Simulation summary

Calculations on orthorhombic Hf2SnSiO8 (space group Immm) with MACE-MPA-0 (machine-learned potential) yield a modulus of rigidity (Hill average) of 105.7 GPa, a Hill-averaged Young's modulus of 270.3 GPa, a highest Gamma-point phonon wavenumber of the calculated cell of 797.9 cm⁻¹, an energy relative to the Cmm2 ordering of 2.790 meV/atom, a ν_VRH of 0.278 and a longitudinal acoustic velocity (polycrystalline average) of 6.699 km s⁻¹. With MACE-MPA-0 (machine-learned potential), we obtain for rhombohedral Mg2SnGeO6 (space group R3) a modulus of rigidity (Hill average) of 80.58 GPa, a Hill-averaged Young's modulus of 205.0 GPa, an elastic constant C11 of 297.1 GPa, an elastic constant C12 of 119.9 GPa, an elastic constant C13 of 75.07 GPa and an elastic constant C33 of 235.2 GPa. With PET-OMat-S (machine-learned potential), we obtain for monoclinic Pt2GeSi (space group P2_1/m) a modulus of rigidity (Hill average) of 50.18 GPa and a Hill-averaged Young's modulus of 135.8 GPa. In experiments on CdTe (F-43m), the shear modulus is 14.2 GPa and the Young's modulus is 38.4 GPa. With DFT (PBEsol), we obtain for wurtzite CdTe (space group P63mc) a modulus of rigidity (Hill average) of 13.81 GPa, a Hill-averaged Young's modulus of 37.32 GPa, an elastic constant C11 of 61.11 GPa, an elastic constant C12 of 35.06 GPa and an elastic constant C13 of 28.35 GPa.